DFT results

compound, symmetry, system, method, remark, enthalpy of formation [eV atom⁻¹]
Ti₃WO₈, P2, -, DFT (PBEsol), -, -2.8
Hf₂ZrS₃Se₃, P31m, "2D slab, 1 layer", r²SCAN+D3(BJ), -, -1.6
Ag₂Ga₂Te₃Se, Fmm2, -, N12, -, -0.3
SrMgZn₂, R-3m, -, DFT (r2SCAN), doubtful: it includes the strain energy of another functional's geometry, -0.2
Y₈Ti, I4/mmm, -, DFT (r2SCAN), -, 0.1
InI₂ (indium(II) iodide), Pnna, -, hybrid DFT (HSE06), -, -0.7
Ti₆CuAl₂, P-62m, -, DFT-LDA, doubtful: it includes the strain energy of another functional's geometry, -0.2
CdBi₂S₄, C2/m, -, MACE-MPA-0 (machine-learned potential), -, -0.4